compound; space group; theory; result
GeRh₂Y₂; No. 15; HSE06 hybrid DFT; calculated VBM–CBM gap 0.00 eV
CoRu; No. 51; r2SCAN meta-GGA; electronic density of states at the Fermi level N(EF) 0.98 per eV per atom
Ba₂BiMgSe₅; No. 36; r2SCAN+rVV10; "mean Bader basin volume V_Bader of Ba 27.0 Å³; mean Bader basin volume V_Bader of Bi 23.6 Å³; mean Bader basin volume V_Bader of Mg 6.8 Å³; mean Bader basin volume V_Bader of Se 36.5 Å³"
CrIrMoNi; No. 47; r2SCAN meta-GGA; "Mo–Cr nearest-neighbor distance 2.62 Å; Ni–Ir nearest-neighbor distance 2.62 Å"
CoMnSeO6; C2/c; r2SCAN+U; formation enthalpy -1.17 eV/atom
ScSn5; Cmmm; r2SCAN meta-GGA; formation enthalpy -0.06 eV/atom
Ca3Au4Sn4; Immm; r2SCAN meta-GGA; "imaginary part of the interband dielectric function at 3 eV 13; imaginary part of the interband dielectric function at 5 eV 5.7"
NaBiCrMoO8; I-4; r2SCAN meta-GGA; ab-plane effective electron mass 1.1 m0